Simulation summary

strained cells' levels (r2SCAN, without spin-orbit coupling) run on In4S3 (Pnnm), temperature: 600, bands: hse06, carriers: holes, doping: 19 finished: deformation potential constant for holes = 2.6 eV
hybrid DFT (HSE06) run on ReWVSe3S3 (P63) finished: calculated Eg^dir = 1.29 eV, calculated Eg (with SOC) = 1.22 eV
DFT (r2SCAN) run on Au5Ca(111) (F-43m), same orientation, cut at a different position finished: surface energy γ = 0.88 J m-2
r2SCAN+rVV10 run on ordered In0.5Al0.5S (Cc) finished: shear modulus G = 12 GPa, E = 31 GPa
DFT (r2SCAN) run on Fe3Te (P4/nmm) finished: average volume per atom = 19.3 A^3/atom
r2SCAN+rVV10 run on ordered Mg0.5Zn0.5Se (Pmc21) finished: bulk elastic modulus = 58 GPa
r2SCAN+U run on NiMgO2 (R-3m) finished: crystal density = 5.18 g/cm3, formation energy ΔEcp relative to the most competing phases = 15 meV/atom
DFT (r2SCAN) run on WCaO4(001) (Cmcm) finished: surface energy γ = 0.47 J m-2
r2SCAN+rVV10 run on ordered Sn0.375Ge0.5Si0.125 (Pmn21) finished: crystal density = 5.33 g/cm3, formation energy ΔEcp relative to the most competing phases = 49 meV/atom, cohesive energy (E_coh) = 3.88 eV/atom
DFT (r2SCAN) run on CuLaAsO (P4/nmm) finished: average volume per atom = 18.0 A^3/atom
G0W0@r2SCAN (with r2SCAN's spin-orbit coupling added) run on chalcopyrite ZnGeN2 finished: calculated G0W0+SOC direct band gap = 3.21 eV, calculated difference between the direct and fundamental band gaps (G0W0+SOC) = 0.00 eV
DFT (r2SCAN) run on Y2ZrN3 (P-3m1) finished: average volume per atom = 13.6 A^3/atom
DFT (r2SCAN) run on CuP3 (Im-3) finished: formation energy = -0.03 eV/atom
r2SCAN+rVV10 run on Be3TeS2 (Cmc21) finished: bulk elastic modulus = 83 GPa
r2SCAN+rVV10 run on CsSbAs (I-4) finished: net spin moment = 0.00 μB per atom
DFT (r2SCAN) run on Al3RuMn (P4mm) finished: formation energy = -0.53 eV/atom
DFT (r2SCAN) run on Bi2Te3(111) (Fddd) finished: surface energy γ = 0.18 J m-2
r2SCAN+rVV10 run on NaTlGa2Te3 (C2/m) finished: average volume per atom = 31.1 A^3/atom
DFT (r2SCAN) run on ordered CsHg0.75Zn0.25GaTe3 (C2/c), temperature: 300 finished: max. principal κL (300 K, BTE, r2SCAN) = 0.39 W/m·K, Tr(κL)/3 of the isotopically pure material at room temperature (BTE, r2SCAN functional) = 0.32 W/m·K, four-phonon contribution to the total scattering rate of heat-carrying phonons at room temperature (BTE, r2SCAN) = 19.8 %, κ-weighted median phonon MFP (r2SCAN, BTE, 300 K) = 16.7 nm, lattice thermal conductivity along the a axis at room temperature from the Boltzmann transport equation with r2SCAN = 0.39 W/m·K, b-axis κl at room temperature obtained by solving the BTE with the r²SCAN functional = 0.39 W/m·K
Boltzmann equation in r2SCAN run on RuNi2Zr2GdSb3 (P3m1), temperature: 300 (remark: without scattering by spins) finished: average lattice thermal conductivity at room temperature (r2SCAN) = 6.8 W/m·K, lattice contribution to the thermal conductivity along the least conducting axis at room temperature, calculated by solving the BTE with the r²SCAN functional = 6.03 W/m·K, anisotropy factor κ_lat(max)/κ_lat(min) at room temperature from the BTE with the r2SCAN meta-GGA = 1.18
r2SCAN+U run on Lu7BiMo4O24 (P1) finished: average volume per atom = 12.4 A^3/atom
G0W0 with the Bethe-Salpeter equation (from r2SCAN) run on cubic ZrOS (remark: estimated for the indirect exciton, with the direct one at 4.15 eV) finished: calculated optical band gap (G0W0-BSE) = 3.46 eV
hybrid DFT (HSE06) run on BeSiS3 (C222) finished: calculated VBM–CBM gap = 3.25 eV
Boltzmann equation in the hybrid HSE06 run on ScYLi2C2 (P-4m2), temperature: 300 finished: orientation-averaged phonon thermal conductivity at room temperature calculated with the HSE06 hybrid functional = 21.6 W/m·K, HSE06-BTE phonon thermal conductivity at room temperature, minimised over all directions = 19.93 W/m·K, ratio of κL along the most conductive direction to that along the least conductive at room temperature (Boltzmann transport, HSE06) = 1.12, HSE06-BTE average phonon linewidth normalized by frequency at room temperature = 1.20 %, relative weight of the Wigner coherence term in κ_lat at room temperature (BTE with the HSE06 hybrid functional) = 0.94 %